Calculated properties

formula; system; method; remark; frozen-geometry removal energy E_rem of neutral SiH2 [eV]
hydrogen-modified silicon (100) (starting surface: clean, p(2×2) asymmetric dimers, amount added: 10.2 atoms/nm²); recoil ejection of SiH2 from the surface, kick along the outward normal to the group SiH2 as a whole, which has 2 Si-Si bonds to the surface and whose Si lies 1.27 Å below the highest atom, 1.18 nm² cell at 0 K; r²SCAN; this method missed its lab check on differences between elements' cohesive energies; 5.11